1. silicon, (Bi$_{\mathrm{Si}}$–Al$_{\mathrm{Si}}$) defect complex, defect charge of 0: r2SCAN (remark: such values missed their lab check; one k-point can split like atoms by about 0.3 eV; the frozen core may make Si's shifts 10 to 20% too large) initial-state Si 2p binding-energy shift from the perfect crystal (mean over 3 atoms 3.0 Å from the defect's centre) -0.52 eV, initial-state Si 2p binding-energy shift from the perfect crystal (mean over 3 atoms 3.3 Å from the defect's centre) 0.23 eV, initial-state Si 2p binding-energy shift from the perfect crystal (mean over 5 atoms 4.0 Å from the defect's centre) -0.03 eV, initial-state Si 2p binding-energy shift from the perfect crystal (mean over 3 atoms 4.7 Å from the defect's centre) -0.08 eV, initial-state Si 2p binding-energy shift from the perfect crystal (mean over 2 atoms 5.8 Å from the defect's centre) 0.09 eV